Calculated properties

With MACE-MPA-0 (machine-learned potential), we obtain for Ca2Ga2Sr [P4/mbm] (remark: doubtful: it relaxed to a cell whose proportions differ from the given one's by over 8%) a Hill shear modulus of 16.84 GPa, a Hill-averaged Young's modulus of 42.24 GPa, an elastic stiffness coefficient c11 of 54.92 GPa, an elastic stiffness coefficient c12 of 17.44 GPa, an elastic stiffness coefficient c13 of 21.00 GPa and an elastic stiffness coefficient c33 of 33.98 GPa.
Calculations on AsCuZr4 [P4/mcc] with r2SCAN yield an E_form of -0.56 eV per atom.
With PBEsol, we obtain for Al6CuNi3 [Amm2] (remark: doubtful: the cell and its end members may not have kept one structure) a formation energy referenced to the I4/mmm phases of Ni2Al3 and Cu2Al3 of 9.052 meV per atom.
Calculations on a (0001)-oriented film of CuPt2 (thickness ≈ 13 Å, Ni substituted for the outermost Pt) with LDA yield a calculated band gap Eg of 0.00 eV.
Calculations on the point defect V_Zn^0 in RuYZn2 [I4/mmm] (32-atom simulation cell) with WC yield a near-Fermi-level density of states (DOS, window half-width ≈ 0.4 eV) of 0.403 states/eV per atom.
Calculations on a (010) slab of NbO5Ta [P2_1/m] (t_film = 7.7 Å) with r2SCAN yield an average nearest-neighbor distance of 1.862 Å, an extent of the slab's atomic coordinates along the surface normal of 6.297 Å and a closest atom–atom distance of 1.817 Å.
Calculations on the (11-20) surface of NbPtCu [P-6m2] (6.5 Å film) with LDA yield a vacuum work function of 4.79 eV.
With HSE06, we obtain for AlF6NaTl2 [Fm-3m] a calculated band gap Eg of 5.68 eV.
Calculations on a (010) slab of Mo6NbV2W3 [Cmmm] (t_film = 4.7 Å) with HSE06 (remark: doubtful: it includes the strain energy of another functional's geometry) yield a surface formation energy of 3.95 J m⁻².
Calculations on ordered Cd0.6Hg0.4Se [R3m] with HSEsol yield a calculated band gap Eg of 0.53 eV.
With HSE06, we obtain for magnesium monosulfide (MgS) [P4_2/mnm] a calculated band gap Eg of 4.51 eV.
With HSE06, we obtain for the point defect Mo_Sn in A15 niobium stannide (1-in-8 replacement) a substitution energy of 0.53 eV.